Computed values

Ga5PAs4 (space group R3m) was studied in PET-MAD-S 1.6 (machine-learned potential), where its lowest Γ-point phonon frequency excluding acoustic modes (imaginary reported as negative) equals 45.52 cm⁻¹.
Within PBEsol, a (010)-oriented surface of yellow-phase rubidium lead iodide (4.7 Å thick film) is found to have a conduction band minimum below the vacuum level of 2.93 eV.
Within PBE, a (100)-oriented surface of Ga$_{2}$Al$_{3}$As$_{5}$ (space group Imm2) (4.1 Å thick film) is found to have a surface formation energy of 0.52 J/m².
A (10-10)-oriented surface of 1T-lithium titanium disulfide (space group P-3m1) (8.8 Å thick film) was studied in PBE, where its calculated band gap equals 0.00 eV.
A sheet of Sb2Se2Te (space group R3m) (1 layer) was studied in PBE, where its calculated minimum direct band gap equals 0.980 eV.
A Ge$_{\mathrm{Sn}}$ center in chalcopyrite BeSnAs$_{2}$ (1 in every 8 substituted) was studied in PBEsol, where its substitutional energy equals 0.15 eV.
Within rev-vdW-DF2, an ultrathin sheet of PtNiS$_{2}$ (space group R3m) (layer count 2) is found to have a cleavage energy E$_{cl}$ of 0.59 J/m².
Within LDA, a Se$_{\mathrm{N}}$ center (next to 6 Ti) in Hf$_{2}$Ti$_{3}$N$_{5}$ (space group Immm) (dopant: Se, 10%) is found to have an electronic DOS in a window of about ±0.4 eV centered on the Fermi energy of 0.378 states/eV per atom.
A (11-20)-oriented surface of magnesium tin nitride (space group P3m1) (6.9 Å thick film) was studied in vdW-DF2 (remark: doubtful: it includes the strain energy of another functional's geometry), where its surface formation energy equals 1.29 J/m².
Within PET-MAD-S 1.6+D3(BJ) (machine-learned potential), Y$_{4}$Ga$_{3}$AlN$_{8}$ (space group Pm) is found to have a G$_{H}$ of 33.11 GPa, an aggregate Young's modulus Y (VRH) of 90.83 GPa, a highest Gamma-point phonon wavenumber of the calculated cell of 754.2 cm⁻¹, a Voigt-Reuss-Hill Poisson ratio ν$_{VRH}$ of 0.372, a longitudinal wave speed c$_{L}$ in a polycrystal of 5.714 km/s and a polycrystalline shear wave velocity of 2.581 km/s.
The (100) surface of TiNbO4 (space group P-421m) (4.8 Å film) was studied in MACE-MPA-0 (machine-learned potential), where its surface formation energy equals 0.77 J/m².
A neutral Li$_{\mathrm{i}}$ center in M'-yttrium tantalate (space group P2/c) (24 atoms per supercell, pure elements as reference) was studied in PBEsol (remark: doubtful: it includes the strain energy of another functional's geometry), where its E$_{f}$ equals 0.73 eV.
Within PBEsol, In$_{3}$Al$_{2}$N$_{2}$As$_{3}$ (space group Cm) (remark: doubtful: it includes the strain energy of another functional's geometry) is found to have a formation energy from the elements of -0.24 eV atom⁻¹.
A neutral v$_{\mathrm{Nb}}$ center in Li$_{2}$TaNbO$_{6}$ (space group R3) (supercell of 40 atoms) was studied in HSEsol, where its calculated maximum gap around the Fermi energy equals 1.622 eV, its calculated energy separation between the highest filled and lowest empty states equals 0.000 eV, its net magnetic moment of the simulation cell (spin only) equals 5 μ_B and its largest local spin magnetic moment μ$_{spin}$ equals 0.988 μ_B.
Within PBE, NiTi2 (space group Fm-3m) is found to have an electronic DOS in a window of about ±0.2 eV centered on the Fermi energy of 1.827 states/eV per atom and a ⟨v$_{F}$⟩ of 2.065 10⁵ m/s.
A Pt$_{\mathrm{Os}}$ center in A15 Mo$_{3}$Os (space group Pm-3n) (1 in every 8 substituted) was studied in r²SCAN, where its a-axis lattice constant equals 4.977 Å, its ⟨d$_{NN}$⟩ (dopant site, 12-fold coordination) equals 2.807 Å and its relative change in volume per atom equals 0.153 %.